DFT-r2SCAN run on Ti4PdAg (P4/mmm) finished: Ti 3d projected DOS at the Fermi level (states/eV per Ti atom) = 0.47, Pd 4d projected DOS at the Fermi level (states/eV per Pd atom) = 0.17, Ag 4d projected DOS at the Fermi level (states/eV per Ag atom) = 0.038
DFT-r2SCAN run on Cu2InS3 (Cc) finished: ρλ figure of merit along the worst transport axis = 32.9 ×10⁻¹⁶ Ω m²
DFT-HSE06 run on tetragonal Li4YbN2 (I41/amd, no. 141) finished: calculated min. direct gap = 0.79 eV, calculated E_g^SOC = 0.33 eV, calculated direct gap E_g,dir with spin-orbit coupling included = 0.33 eV
DFT-r2SCAN run on orthorhombic Mg5Pt (Pmma, no. 51) finished: number of electrons in occupied 5d states per Pt atom = 9.6, centroid of the occupied Pt 5d PDOS (E_F = 0) = -3.60 eV
r2SCAN+rVV10 run on orthorhombic Rb2LiCaCl5 (Cmc21, no. 36) finished: electric field gradient V_zz at Li = 0.139 ×10²¹ V/m², lithium electric field gradient (EFG) asymmetry parameter = 0.45, Li quadrupolar coupling constant C_Q (absolute value) = 0.134 MHz, highest ν_NQR(Li) = 0.069 MHz, electric field gradient V_zz at Ca = 1.77 ×10²¹ V/m², calcium electric field gradient (EFG) asymmetry parameter = 0.87
r2SCAN+rVV10 run on monoclinic Y6AuTe3S2 (C2/m, no. 12) finished: DOS(E_F) = 0.39 per eV per atom
r2SCAN+rVV10 shifted to the HSE06 gap run on Tl(NH3)2F (C2/c) finished: static refractive index n(0) = 1.76, optical dielectric constant = 3.11, real part of the complex refractive index at 589 nm = 1.81, long-wavelength birefringence = 0.093, 589 nm birefringence = 0.109, ν_d = 23
DFT-r2SCAN run on orthorhombic CuMgSnS4 (Imma, no. 74) finished: formation energy from the elements = -0.69 eV per atom